First-principles data

Within r²SCAN, Sc2Hf3B2C4 (R-3m, #166) is found to have a bulk modulus of 207 GPa.

Within r²SCAN, RbCa2Th2Ti4VO16 (P-1, #2) is found to have a bulk modulus of 114 GPa.

Within r²SCAN+U+rVV10, CoCrO4 (cobalt chromium oxide) (R-3, #148) is found to have a bulk modulus of 12 GPa.

BaCu2O4 (barium copper oxide) (Imma, #74) was studied in r²SCAN+U, where its bulk modulus equals 63 GPa.

Within r²SCAN, intermetallic RhCu2Be3 (P4/mmm, #123) is found to have a bulk modulus of 170 GPa.

Within r²SCAN, VCoB3 (vanadium cobalt boride) (Cmcm, #63) is found to have a bulk modulus of 306 GPa.

Within r²SCAN, Mg3Nb4O12F2 (C2/c) is found to have a bulk modulus of 138 GPa.

Cs6InAs3 (P21/m) was studied in r²SCAN+rVV10, where its bulk modulus equals 18 GPa.